| Crystal | Symmetry | Method | Energy of mixing from Ti2Sn and Hf2Sn in the P63/mmc structure [meV/atom] |
|---|---|---|---|
| SnTiHf | P63/mmc, no. 194 | PET-OMAD-S (machine-learned potential) | 72.85 |